First-principles data

[DFT-r2SCAN] InP in F-43m, C on P's site at the In core of the 90° Shockley partial, Burgers vector 1/6⟨112⟩, line along ⟨110⟩, glide plane (111), core structure: glide set, with the double-period reconstruction, one defect per 16.7 Å of line: dNN(C) at the dislocation core, q = +1 = 2.15 angstrom, Löwdin charge on C at the dislocation core in charge state +1 = -0.85 e, core-centre distance of the minimum-energy site, charge +1 = 5.2 angstrom, excess Voronoi volume, in the undecorated dislocation core, of the lowest-energy site for defect charge +1 = -1.9 %